Calculated properties

rVV10 predicts that a sheet of TaMoSe4 (Pmma) (1 layer) has a density of states within about 0.2 eV of the Fermi level of 0.627 states/eV per atom. DFT-r2SCAN predicts that substitutional Bi on the S site in trigonal Cd3STe2 (P3m1) (1 in 4) has a lattice constant a of 4.551 Å, a lattice constant c of 10.97 Å, a mean distance from the doped site to its 4 nearest neighbours of 2.896 Å and a change in volume per atom of 3.255 %. DFT-HSE06 predicts that tetragonal SrLa4Mg (P4/mmm) has a calculated band gap of 0.00 eV. DFT-r2SCAN gives substitutional Zn on the Mg site (next to 1 Al, 4 Cu and 8 Mg) in tetragonal Mg2CuAl (P4mm) (1 in 16) a substitution energy of 0.06 eV.